{"compound": "hexagonal CaCdOTe", "space_group": "No. 186", "method": "PBEsol", "remark": "without LO-TO splitting", "maximum zone-center phonon frequency (no LO-TO splitting) [cm⁻¹]": 510}
{"compound": "monoclinic CdHgZn₂Se₄", "space_group": "No. 8", "system": "uniaxial strain ∥ [100]: -2%", "method": "PBEsol", "remark": "without LO-TO splitting", "maximum zone-center phonon frequency (no LO-TO splitting) [cm⁻¹]": 210}
{"compound": "Y2BiSbSe6", "space_group": "Pm", "system": "on the lattice of Y2BiSbS6", "method": "r2SCAN", "remark": "without LO-TO splitting", "maximum zone-center phonon frequency (no LO-TO splitting) [cm⁻¹]": 234}
{"compound": "SrCdH2O2F2", "space_group": "Pm", "method": "r²SCAN+D3(BJ)-ATM", "remark": "without LO-TO splitting", "maximum zone-center phonon frequency (no LO-TO splitting) [cm⁻¹]": 3594}
{"compound": "orthorhombic YBi₃O₄Se₂", "space_group": "No. 38", "system": "biaxial ε_∥ = -1%, (001) plane", "method": "PBEsol", "remark": "without LO-TO splitting", "maximum zone-center phonon frequency (no LO-TO splitting) [cm⁻¹]": 530}
{"compound": "SrNiAuZn2", "space_group": "Cmcm", "method": "r2SCAN", "remark": "without LO-TO splitting", "maximum zone-center phonon frequency (no LO-TO splitting) [cm⁻¹]": 220}
{"compound": "Au5Sn", "space_group": "R32", "system": "+0.75% uniaxial strain along [0001]", "method": "PBEsol", "remark": "without LO-TO splitting", "maximum zone-center phonon frequency (no LO-TO splitting) [cm⁻¹]": 138}
{"compound": "trigonal InGa₅P₃Sb₃", "space_group": "No. 156", "method": "r2SCAN", "remark": "without LO-TO splitting", "maximum zone-center phonon frequency (no LO-TO splitting) [cm⁻¹]": 357}